Simulation summary

| Crystal | Case | Functional | Remark | Adsorption energy (negative if bound) [eV] |
|---|---|---|---|---|
| SiMe3(NMe2) adsorbed on α-quartz SiO2(0001) with 9.7 geminal silanols per nm² | non-dissociative adsorption, θ = 0.70 nm⁻² | RPA+rSE@PBEsol//r²SCAN+rVV10 | not checked against measurements | -0.71 |
| NH2 adsorbed on hydroxylated anatase TiO2(001), with 4.7 terminal OH per nm² | coverage 0.78 per nm², intact | HSE06-D3//r²SCAN+rVV10 | not checked against measurements; the real surface's reconstruction is left out | -0.62 |
| acetylacetone (enol) adsorbed on hydroxylated α-Al2O3(0001), with 15.3 bridging OH per nm² | non-dissociative adsorption, θ = 0.73 nm⁻² | RPA+rSE@PBEsol//r²SCAN+rVV10 | not checked against measurements | -0.77 |
| Hf(OtBu)4 adsorbed on bare TiN(100) | non-dissociative adsorption, θ = 0.56 nm⁻² | rev-vdW-DF2 | the same calculation in r2SCAN+rVV10 missed its lab check | -2.95 |